Calculated properties

Task: estimate the r2SCAN meta-GGA result for SrMgIn2O5 (strontium magnesium indium oxide) in P21, No. 4.
Answer: D_calc 6.14 g/cm³, decomposition energy (negative if stable) 71 meV/atom and cohesive energy per atom 4.83 eV/atom

Task: estimate the r2SCAN+rVV10 result for ThTe2 in Pnma.
Answer: net spin moment 0.00 μB/atom

Task: estimate the r2SCAN meta-GGA result for Ni2Si3P in Pn-3m, No. 224.
Answer: shear elastic modulus 28 GPa and modulus of elasticity in tension 79 GPa

Q: What does r2SCAN meta-GGA give for YMgAuO3 (yttrium magnesium gold oxide) in R3m, No. 160?
A: The E_f is -2.58 eV/atom.

Task: estimate the spin-polarised G0W0 from HSE06 (with r2SCAN+U's spin-orbit coupling added) result for CuCdO2 (copper cadmium oxide) in P21/m, No. 11.
Answer: energy separation between spin-up and spin-down conduction band minima from one-shot GW on HSE06 with spin-orbit interaction 0.00 eV, fundamental gap from one-shot GW on top of HSE06 including spin–orbit effects 2.29 eV and offset of the lowest unoccupied d level above the conduction band edge from HSE06-based G₀W₀ including spin-orbit coupling 1.94 eV

Q: What does r2SCAN+rVV10 give for Au4PCl in Cmcm, No. 63?
A: The E_f is -0.05 eV/atom.

Task: estimate the r2SCAN meta-GGA result for Y2Ge (yttrium germanide) in Imma, No. 74.
Answer: D_calc 5.28 g/cm³, decomposition energy (negative if stable) 41 meV/atom, cohesive energy per atom 4.82 eV/atom and total DOS at the Fermi energy 0.57 per eV per atom

Q: What does HSE06 hybrid DFT give for CdFe2Te4 (cadmium iron telluride) in I-4, No. 82?
A: The E_f is -0.23 eV/atom.

Task: estimate the r2SCAN+U result for MgInMoO4 (magnesium indium molybdenum oxide) in Imma, No. 74.
Answer: D_calc 5.80 g/cm³ and decomposition energy (negative if stable) 13 meV/atom

Task: estimate the r2SCAN meta-GGA result for SrCaNd2Co4 in Pm (remark: 4f moments left out).
Answer: net spin moment 0.00 μB/atom

Task: estimate the r2SCAN meta-GGA result for cubic perovskite BaVO3.
Answer: t_max (frontier d bands) 0.247 eV, spread in frontier d-orbital energies εd 0.00 eV, energy width W of the d bands nearest the Fermi level 2.33 eV and dimensionality of the network of ions linked by large transfer integrals 3

Task: estimate the r2SCAN+U+rVV10 result for MnFe6In4AlO18 in P1, No. 1.
Answer: E_f -1.90 eV/atom

Q: What does r2SCAN+U give for Y2Co(SO4)2(TeO3)2 in P-1, No. 2?
A: The bulk modulus B is 48 GPa.

Q: What does r2SCAN+U give for h-MnInO3 in P63cm, No. 185?
A: The shear elastic modulus is 69 GPa and the modulus of elasticity in tension is 184 GPa.

Q: What does r2SCAN+U+rVV10 give for Mn7SF12 in P1?
A: The net moment per magnetic atom from an unconstrained noncollinear calculation is 0.71 Bohr magnetons.

Q: What does r2SCAN meta-GGA give for the (210) surface of cubic perovskite SrFeO3 in Pm-3m?
A: The electron work function is 4.15 eV.

Q: What does r2SCAN meta-GGA give for LiInPo2 in P-4m2, No. 115?
A: The D_calc is 6.21 g/cm³, the decomposition energy (negative if stable) is 11 meV/atom and the cohesive energy per atom is 2.65 eV/atom.

Q: What does r2SCAN meta-GGA give for Ca3MnN3 (calcium manganese nitride) in Cmcm, No. 63?
A: The net spin moment is 0.00 μB/atom.

Q: What does PBEsol+DMFT at 600 K with a fixed double counting, paramagnetic give for YFeSiH in P4/nmm, No. 129 (double counting: fixed, bands: pbesol, kelvin: 600)?
A: The paramagnetic DMFT band gap is 0.0 eV, the DMFT mass enhancement is 2.00, the DMFT Sommerfeld coefficient per mole of formula units is 17.2 mJ/(mol K²), the largest persistent on-site moment along one axis in the paramagnetic DMFT solution is 0.90 Bohr magnetons and the largest single-axis instantaneous local moment from dynamical mean-field theory is 1.94 Bohr magnetons.

Task: estimate the HSE06 hybrid DFT result for LiO2 in R-3m.
Answer: calculated electronic band gap 0.00 eV

Task: estimate the G0W0's levels and their symmetry (from r2SCAN, with HSE06's spin-orbit coupling) result for TaAs in P-6m2 (start: r²SCAN).
Answer: G₀W₀ margin of the topological class 0.61 eV

Q: What does r2SCAN+rVV10 give for AlWO5 (aluminum tungsten oxide) in P-3, No. 147?
A: The maximum local magnetic moment is 0.56 Bohr magnetons, the spontaneous magnetization is 0.00 T and the FM stabilisation energy against the most favourable competing order is -52 meV per magnetic atom.

Task: estimate the r2SCAN meta-GGA result for ordered Sr0.4Ca0.6O in R-3m, No. 166.
Answer: E_f -3.09 eV/atom

Q: What does r2SCANh give for Sr2Ga2O5 (strontium gallium oxide) in Pbca, No. 61?
A: The mean atomic volume is 14.2 Å3/atom.

Q: What does r2SCAN+rVV10 give for Cu2NiWS6 in P63/mmc (remark: the magnetic order is undecided)?
A: The net spin moment is 0.00 μB/atom.

Task: estimate the HSEsol result for CsNa5Te3 in P42/mnm.
Answer: calculated smallest valence-to-conduction band separation at the same k-point 2.30 eV, calculated SOC-corrected band gap 2.07 eV, D_calc 3.15 g/cm³ and decomposition energy (negative if stable) 99 meV/atom

Q: What does r2SCAN meta-GGA give for La2Be2GaGe in P63mc?
A: The mean atomic volume is 21.4 Å3/atom.

Q: What does r2SCAN+DMFT at 600 K with a fixed double counting, paramagnetic give for AcFe2Ge2 (actinium iron germanide) in C2/m, No. 12?
A: The paramagnetic DMFT band gap is 0.0 eV, the largest single-axis instantaneous local moment from dynamical mean-field theory is 2.34 Bohr magnetons and the largest persistent on-site moment along one axis in the paramagnetic DMFT solution is 1.76 Bohr magnetons.

Task: estimate the GGA-PBEsol result for Sr3Cr4O12 (strontium chromium oxide) in Im-3m, No. 229 (remark: the magnetic order is undecided).
Answer: maximum local magnetic moment 1.22 Bohr magnetons, spontaneous magnetization 0.00 T, absolute spin polarisation at the Fermi level 34 % and FM stabilisation energy against the most favourable competing order 3 meV per magnetic atom

Task: estimate the r2SCAN+rVV10 result for In3WO6 (indium tungsten oxide) in P-1, No. 2.
Answer: calculated smallest valence-to-conduction band separation at the same k-point 1.76 eV

Task: estimate the r2SCAN meta-GGA result for intermetallic Cr2Mn2Ir3Pt (1 1 3) in P-4m2, No. 115.
Answer: specific surface energy 2.38 J m-2

Q: What does r2SCAN meta-GGA give for Cs2SiF6 in Fm-3m, No. 225?
A: The net spin moment is 0.00 μB/atom.